Computed values

rhombohedral Na2Fe3Cl8 [R3m, rhombohedral] / GGA-PBE / calculated least direct gap 0.46 eV
hexagonal TaFe3B2 [P6/mmm, hexagonal] / GGA-PBE / shear modulus 131 GPa / Young's modulus 339 GPa
cubic BeTe [F-43m, cubic] / r²SCAN / electronic permittivity by r2SCAN 6.90; vs experiment: electronic permittivity 7 (zinc blende, 298 K, infrared reflection)
Hf3TaB4 [Pmm2] / r²SCAN / formation energy -0.79 eV per atom
O3-NaTiS2 [R-3m] / r2SCAN+rVV10 / density 3.09 g/cm³ / energy above competing phases -50 meV/atom / cohesive energy 4.66 eV/atom / states at Fermi level 0.25 per eV per atom
rock-salt CrN / r²SCAN / density 6.17 g/cm³ / energy above competing phases -321 meV/atom / cohesive energy 5.00 eV/atom; vs experiment: density 6.14 g/cm³ (cubic, theoretical), cohesive energy 5.14 eV per atom (NaCl type)
orthorhombic NiO(OH) [Cmc2_1, orthorhombic] / r²SCAN / density 4.65 g/cm³ / cohesive energy 4.20 eV/atom; vs experiment: NiO(OH) (β): density 4.6 g/cm³
tetragonal Rb8(O2)Br6 [I4/mmm, tetragonal], start: HSE06 / derived from G₀W₀@HSE06 / widening of HSE06's gap by G0W0 1.65 eV
monoclinic Cs2PdSbP [P2_1/m, monoclinic] / HSE / calculated least direct gap 1.62 eV
NaMnVBr6 [C2] / r2SCAN+U+rVV10 / volume 27.6 Å³ per atom
tetragonal Lu4In2O [I4/mmm, tetragonal] / r²SCAN / formation energy -1.20 eV per atom
NaNi2FeO6 [Cmcm] / r²SCAN / volume 11.7 Å³ per atom
tetragonal LaSbSe [P4/nmm, tetragonal] / r²SCAN / formation energy -1.76 eV per atom
LaMn3Si2 [Imma] / GGA-PBE / formation energy -0.36 eV per atom
tetragonal LiMoF4 [I4_1md, tetragonal] / r2SCAN+U / calculated least direct gap 4.67 eV
hexagonal BaRhO3 [P6_3/mmc, hexagonal] / GGA-PBE / magnetic moment 0.00 μB per atom